Rb2ErInBr6 (space group P2_1/c) by r²SCAN+rVV10 → Bader partial charge averaged over Rb sites 0.86 e, Bader partial charge averaged over Er sites 2.03 e, Bader partial charge averaged over In sites 0.74 e, Bader partial charge averaged over Br sites -0.75 e
DyCu4Al8 (space group I4/mmm) by r²SCAN (remark: 4f levels left out) → calculated energy gap 0.00 eV